{"formula": "MnNa₂OF₄", "sg": "P4/m", "xc": "r2SCAN+U", "maximum local magnetic moment [μB]": 2.35, "net magnetization [T]": 0.00, "energy advantage of parallel spin alignment over the best alternative arrangement [meV per magnetic atom]": -121}
{"formula": "Gd2FeB6", "sg": "Pmma", "xc": "PBE", "maximum local magnetic moment [μB]": 6.89, "net magnetization [T]": 1.72, "Fermi-level spin polarization magnitude [%]": 54, "energy advantage of parallel spin alignment over the best alternative arrangement [meV per magnetic atom]": 1}
{"formula": "RuNa₃O₄", "sg": "C2/m", "xc": "r2SCAN", "maximum local magnetic moment [μB]": 1.45, "net magnetization [T]": 0.00, "energy advantage of parallel spin alignment over the best alternative arrangement [meV per magnetic atom]": -18}
{"formula": "FeF₂", "sg": "Pbca", "xc": "r2SCAN+U", "maximum local magnetic moment [μB]": 3.47, "net magnetization [T]": 0.00, "energy advantage of parallel spin alignment over the best alternative arrangement [meV per magnetic atom]": -15, "lab value": "FeF2 (P42/mnm): ordered moment 4 μB (for Fe, 23 K); FeF2 (amorphous): saturation moment per atom 1.3 μB (film, approximate; saturated at high field, below 21 K, magnetization)"}
{"formula": "RuK₂N₂", "sg": "I4/mmm", "xc": "PBE", "maximum local magnetic moment [μB]": 0.39, "net magnetization [T]": 0.00, "Fermi-level spin polarization magnitude [%]": 0.0, "energy advantage of parallel spin alignment over the best alternative arrangement [meV per magnetic atom]": -5}
{"formula": "MnCaO₃", "sg": "R3̄c", "xc": "r2SCAN+U", "maximum local magnetic moment [μB]": 2.52, "net magnetization [T]": 0.00, "energy advantage of parallel spin alignment over the best alternative arrangement [meV per magnetic atom]": -33, "lab value": "MnCaO3 (perovskite, Pnma): ordered moment 2.7 μB (for Mn, 97% of Mn as Mn4+)"}
{"formula": "HgPdGd", "sg": "P6̄2m", "xc": "r2SCAN", "maximum local magnetic moment [μB]": 7.14, "net magnetization [T]": 1.33, "Fermi-level spin polarization magnitude [%]": 13, "energy advantage of parallel spin alignment over the best alternative arrangement [meV per magnetic atom]": 9}
{"formula": "Co₅K₃S₉", "sg": "Cm", "xc": "r2SCAN", "maximum local magnetic moment [μB]": 2.16, "net magnetization [T]": 0.00, "energy advantage of parallel spin alignment over the best alternative arrangement [meV per magnetic atom]": -57}
{"formula": "Na5Mn6As6", "sg": "Cmm2", "xc": "PBE", "maximum local magnetic moment [μB]": 3.27, "net magnetization [T]": 0.00, "Fermi-level spin polarization magnitude [%]": 0.0, "energy advantage of parallel spin alignment over the best alternative arrangement [meV per magnetic atom]": -287}
{"formula": "AuCo₂Nb", "sg": "Fm3̄m", "xc": "r2SCAN+rVV10", "maximum local magnetic moment [μB]": 1.76, "net magnetization [T]": 0.00, "Fermi-level spin polarization magnitude [%]": 0.0, "energy advantage of parallel spin alignment over the best alternative arrangement [meV per magnetic atom]": -151}
{"formula": "Cu2CoAlS4", "sg": "P-4m2", "xc": "r2SCAN", "maximum local magnetic moment [μB]": 2.16, "net magnetization [T]": 0.00, "Fermi-level spin polarization magnitude [%]": 0.0, "energy advantage of parallel spin alignment over the best alternative arrangement [meV per magnetic atom]": -38}
{"formula": "LiMn2P", "sg": "F-43m", "xc": "r2SCAN", "maximum local magnetic moment [μB]": 3.36, "net magnetization [T]": 0.51, "Fermi-level spin polarization magnitude [%]": 100}
{"formula": "AuCr", "sg": "P4/mmm", "xc": "PBE", "maximum local magnetic moment [μB]": 3.36, "net magnetization [T]": 0.00, "Fermi-level spin polarization magnitude [%]": 0.0, "energy advantage of parallel spin alignment over the best alternative arrangement [meV per magnetic atom]": -430}
{"formula": "IrNi₄Re₃", "sg": "P6̄m2", "xc": "r2SCAN", "maximum local magnetic moment [μB]": 0.42, "net magnetization [T]": 0.21, "Fermi-level spin polarization magnitude [%]": 28, "energy advantage of parallel spin alignment over the best alternative arrangement [meV per magnetic atom]": 5}
{"formula": "Mn₂La₄Si₂H₇", "sg": "P4mm", "xc": "r2SCAN", "maximum local magnetic moment [μB]": 3.61, "net magnetization [T]": 0.00, "Fermi-level spin polarization magnitude [%]": 0.0, "energy advantage of parallel spin alignment over the best alternative arrangement [meV per magnetic atom]": -245}
{"formula": "MnNi₂Li₃O₆", "sg": "C2/m", "xc": "r2SCAN", "maximum local magnetic moment [μB]": 2.51, "net magnetization [T]": 0.00, "Fermi-level spin polarization magnitude [%]": 0.0, "energy advantage of parallel spin alignment over the best alternative arrangement [meV per magnetic atom]": -10}